DFT results

GdInSe2 (space group R-3m) | HSE | theoretical direct band gap: 1.15 eV
As2GaK2Rb (space group Ibam) | HSE | theoretical direct band gap: 1.08 eV | theoretical Eg^SOC: 1.08 eV
Br6HoK3 (space group P2_1/c) | HSE (remark: 4f levels left out) | theoretical direct band gap: 5.90 eV
GaInS3TeZn (space group P1) | HSE | theoretical direct band gap: 2.43 eV | theoretical Eg^SOC: 2.36 eV | theoretical direct gap Eg,dir with spin-orbit coupling included: 2.36 eV
C24H38Cu4I6N4O4 (space group P-1) | HSE | theoretical direct band gap: 2.70 eV | theoretical Eg^SOC: 2.60 eV | theoretical direct gap Eg,dir with spin-orbit coupling included: 2.60 eV
IrO8P2Tl (space group C2/m) | HSE | theoretical direct band gap: 1.27 eV
LiO6TeV (space group P-31c) | HSE | theoretical direct band gap: 3.00 eV | theoretical Eg^SOC: 2.84 eV | theoretical direct gap Eg,dir with spin-orbit coupling included: 3.00 eV
CaLaFeTiO6 (space group Pc) | HSE | theoretical direct band gap: 3.53 eV
C16H12O3 (space group P-1) | r2SCAN+rVV10 | theoretical direct band gap: 2.60 eV
Am2BaCoS5 (space group I4/mcm) | HSE | theoretical direct band gap: 1.15 eV
C9H13ClNO2P (space group P-1) | HSE | theoretical direct band gap: 5.23 eV | theoretical Eg^SOC: 5.22 eV
CuCoTiS4 (space group Imma) | HSE | theoretical direct band gap: 0.14 eV | theoretical Eg^SOC: 0.14 eV | theoretical direct gap Eg,dir with spin-orbit coupling included: 0.14 eV
Ba3Bi2O8 (space group R-3m) | HSE | theoretical direct band gap: 2.93 eV | theoretical Eg^SOC: 2.94 eV | theoretical direct gap Eg,dir with spin-orbit coupling included: 2.94 eV
cesium sodium lanthanum chloride (Cs2NaLaCl6) (space group C2/m) | HSE | theoretical direct band gap: 6.55 eV | theoretical Eg^SOC: 6.49 eV
Sc3VO6 (space group R-3) | GW (G0W0@r2SCAN) | theoretical direct band gap: 2.24 eV | theoretical Eg^SOC: 2.24 eV | absolute energy difference between the majority- and minority-spin VBMs: 3.31 eV | abs(E_CBM↑ − E_CBM↓): 0.94 eV | QP weight at the VBM: 0.69 | quasiparticle weight at the conduction band minimum: 0.70
palladium tetrafluoride (PdF4) (space group P2/c) | HSE | theoretical direct band gap: 3.31 eV | theoretical Eg^SOC: 3.12 eV
CdGaF5·7H2O (space group P-1) | r2SCAN+rVV10 | theoretical direct band gap: 5.20 eV
Ba4O12PoRu3 (space group C2/m) | HSE | theoretical direct band gap: 1.56 eV
Ca2VO4 (space group P21/c) | r2SCAN+U | theoretical direct band gap: 1.27 eV
SnTe6Ti (space group C2/m) | HSE | theoretical direct band gap: 0.81 eV | theoretical Eg^SOC: 0.57 eV | theoretical direct gap Eg,dir with spin-orbit coupling included: 0.63 eV
ZnC4N2H4I2 (space group P2_1/m) | r2SCAN+rVV10 | theoretical direct band gap: 1.95 eV | theoretical Eg^SOC: 1.81 eV
CdF6LiRu (space group P-31c) | HSE | theoretical direct band gap: 2.78 eV
GaPSe4 (space group C222_1) | HSE | theoretical direct band gap: 2.41 eV | theoretical Eg^SOC: 1.88 eV
monoclinic cesium bisulfate | HSE | theoretical direct band gap: 7.38 eV | theoretical Eg^SOC: 7.38 eV
CmZnAsO (space group P4/nmm) | HSE | theoretical direct band gap: 1.64 eV | theoretical Eg^SOC: 1.51 eV
NaTl2CeI6 (space group R3) | HSE | theoretical direct band gap: 3.96 eV
C11H16Cu3N6OS3 (space group P-1) | r2SCAN+rVV10 | theoretical direct band gap: 0.81 eV
F5Fr4K (space group I4/m) | HSE | theoretical direct band gap: 6.48 eV | theoretical Eg^SOC: 6.16 eV | theoretical direct gap Eg,dir with spin-orbit coupling included: 6.25 eV
Cl2F2K2Pb (space group I4/mmm) | HSE | theoretical direct band gap: 4.37 eV | theoretical Eg^SOC: 3.44 eV | theoretical direct gap Eg,dir with spin-orbit coupling included: 3.44 eV
BO5PYb (space group P3_221) | HSE | theoretical direct band gap: 3.38 eV | theoretical Eg^SOC: 2.72 eV | theoretical direct gap Eg,dir with spin-orbit coupling included: 2.72 eV
CrLi8S6 (space group P6_3cm) | HSE | theoretical direct band gap: 2.32 eV
CdInSbSe (space group R3m) | HSE | theoretical direct band gap: 0.44 eV | theoretical Eg^SOC: 0.18 eV | theoretical direct gap Eg,dir with spin-orbit coupling included: 0.18 eV